DFT results

Task: estimate the r2SCAN+rVV10 result for Sr2SeCl2 (P-3m1).
Answer: hole self-trapping energy 0.65 eV, depth of the self-trapped hole's level 1.62 eV and hole hopping barrier 0.29 eV

Q: What does r²SCAN give for PON (P32)?
A: The hole self-trapping energy is 0.57 eV and the depth of the self-trapped hole's level is 1.58 eV.

Task: estimate the r²SCAN result for Ag2BeCl4 (Fd-3m).
Answer: hole self-trapping energy 0.48 eV, depth of the self-trapped hole's level 1.27 eV and hole hopping barrier 0.12 eV

Q: What does r²SCAN give for Li2ZnCl4 (Cmmm)?
A: The hole self-trapping energy is 0.81 eV and the depth of the self-trapped hole's level is 2.33 eV.